Computed values

Calculations on MgCp2 adsorbed on bare Rh(111) (coverage 1.01 per nm², intact) with r2SCAN+rVV10 (remark: partly dissociated, with a bond stretched by over 18%; at best metastable, as a reacted form is lower in r2SCAN+rVV10) yield a net Bader charge on the adsorbate of 0.59 e and a work function change on adsorption of -1.37 eV.

With r2SCAN-D4//PBE0-D3(BJ), we obtain for the gas-phase reaction P(NHtBu)3 → P(NH2)(NHtBu)2 + Me2C=CH2 (remark: not checked against measurements) a reaction enthalpy at 298 K of 62.9 kJ/mol.